HfTi2N3Cl3 (Aea2)
functional: HSE06
calculated direct gap Eg^dir: 1.96 eV

Tl₃Cs₂I₅Br₂ (Amm2)
functional: HSE06
calculated direct gap Eg^dir: 1.23 eV